Simulation summary

Task: estimate the PET-MAD-S 1.6 (machine-learned potential) result for Sc5AgSe8 [I-4].
Answer: formation energy -1.71 eV/atom

Q: What does r2SCAN give for W<sub>3</sub>SnSe<sub>8</sub> [P-6m2] (remark: doubtful: it includes the strain energy of another functional's geometry)?
A: The formation energy is -0.40 eV/atom.